Simulation summary

Within optB88-vdW//rev-vdW-DF2, SiHOC(CH3)(CHC(CH3)(O))* → acac* + SiH* on the Si-terminated NiSi2(111) surface (acac: acetylacetonate) (remark: the same calculation in rev-vdW-DF2 missed its lab check) is found to have an activation barrier relative to the adsorbed reactant of 1.34 eV.